Computed values

an independent-particle absorption spectrum with spin-orbit coupling (r2SCAN, with HSE06's shift) predicts that LiCu4B10C10N10I5 [P1] (gap: HSE06, wavelength: 589, thickness: 500) has a computed absorption onset offset E_onset − Eg including SOC of 0.00 eV, a real part of the complex refractive index at 589 nm including spin-orbit effects of 2.01 and a birefringence at 589 nm with SOC of 0.048. an independent-particle absorption spectrum with spin-orbit coupling (r2SCAN, with HSE06's shift) predicts that Al2Br4Cl2F4H14Mg2O14Zn5 [P-1] (gap: HSE06, wavelength: 589, thickness: 500) has a computed absorption onset offset E_onset − Eg including SOC of 0.20 eV, a real part of the complex refractive index at 589 nm including spin-orbit effects of 1.93 and a birefringence at 589 nm with SOC of 0.854.